Within r²SCAN, Bi diffusion along the Σ11 [1-10] symmetric tilt boundary with a (113) boundary plane in fcc Ir (remark: this method missed its lab check) is found to have a segregation energy referenced to the solute's lowest-energy site in bulk Ir (negative values favor segregation) of -0.97 eV.